First-principles data

MgZrO3 [R3c, #161], (11-20) surface plane, O termination above 2 O by r2SCAN => change in distance of the outermost O atoms from the slab midplane on relaxation -0.10 angstrom
K2MoO3S [C2/m, #12], (20-1) surface plane, K termination above KOS by r2SCAN => change in distance of the outermost K atoms from the slab midplane on relaxation -0.32 angstrom
Ca5Zn2In [I4/mcm], (101) surface, ending in half a plane of Ca over Ca and Zn by r2SCAN => change in distance of the outermost Ca atoms from the slab midplane on relaxation -0.12 angstrom
FeB-type NdPt, (210) surface plane, Pt termination above Nd by r2SCAN => change in distance of the outermost Pt atoms from the slab midplane on relaxation -0.21 angstrom
Ca3MgTe4 [P4/mmm, #123], (111) surface plane, half a layer of MgTe termination above CaTe by r²SCAN+rVV10 => change in distance of the outermost Mg atoms from the slab midplane on relaxation -0.56 angstrom, change in distance of the outermost Te atoms from the slab midplane on relaxation -0.13 angstrom
CaAlTaO5 [C2/c], (110) surface, ending in O over Ca by r2SCAN => change in distance of the outermost O atoms from the slab midplane on relaxation -0.06 angstrom
TaNbB [Cmcm, #63], (110) surface plane, Nb termination above Ta by r2SCAN => change in distance of the outermost Nb atoms from the slab midplane on relaxation -0.21 angstrom
Y3Cu4Ge4 [Immm], (100) surface, ending in Y3Cu4Ge4 over Y3Cu4Ge4 by r2SCAN => change in distance of the outermost Y atoms from the slab midplane on relaxation -0.03 angstrom, change in distance of the outermost Ge atoms from the slab midplane on relaxation 0.10 angstrom, change in distance of the outermost Cu atoms from the slab midplane on relaxation -0.18 angstrom
Fe5B6 [Cmmm, #65], (001) surface plane, half a layer of Fe2B4 termination above Fe3B2 by r2SCAN => change in distance of the outermost Fe atoms from the slab midplane on relaxation -0.17 angstrom
BaGdO2 [R-3m, #166], (0001) surface plane, half a layer of Ba termination above O by r2SCAN => change in distance of the outermost Ba atoms from the slab midplane on relaxation -0.14 angstrom
Cs3PuO4(OH)2·3H2O [C2/c, #15], (111) surface plane, H (out of OH) termination above O (out of OH), H (out of OH), CsH, H, O (out of OH) and H by r2SCAN => change in distance of the outermost H atoms from the slab midplane on relaxation -0.53 angstrom
cubic Laves phase ZrW2, (100) surface plane, half a layer of W termination above Zr by r2SCAN => change in distance of the outermost W atoms from the slab midplane on relaxation -0.21 angstrom